Compound  Symmetry  Method  Energy offset between the first and second valence bands [eV]
Fr3K2AgSb2  R-3m  r2SCAN+rVV10  0.00
Lu3TaO7  Cmcm  DFT-r2SCAN  0.07
tetragonal BaSrW2O8  I-4m2, no. 119  DFT-r2SCAN  0.00
tetragonal FrNaBr2  P4/nmm, no. 129  r2SCAN+rVV10  0.00
triclinic Cs4PdP2S8  P-1, no. 2  r2SCAN+rVV10  0.00
triclinic C5H10N2O8Zn  P-1, no. 2  r2SCAN+rVV10  0.04
monoclinic K4MgZnSn2  C2/m, no. 12  DFT-r2SCAN  0.36
orthorhombic Lu2GeO5  Pnma, no. 62  DFT-r2SCAN  0.00
rhombohedral Ra2CuO2Br  R-3m, no. 166  r2SCAN+rVV10  0.00
K2CuGeBr5  Cmc21  r2SCAN+rVV10  0.00
rhombohedral Pa2PoO7  R-3m, no. 166  DFT-r2SCAN  0.32
cubic Ho2MgSe4  Fd-3m, no. 227  r2SCAN+rVV10  0.00
monoclinic C19H17BrO2  P2_1, no. 4  r2SCAN+rVV10  0.00
monoclinic C15H18N4O3  P2_1, no. 4  r2SCAN+rVV10  0.00
C10H13AgO2S2  P-1  r2SCAN+rVV10  0.32
monoclinic Cs2HoTmSe4  P2/m, no. 10  r2SCAN+rVV10  0.00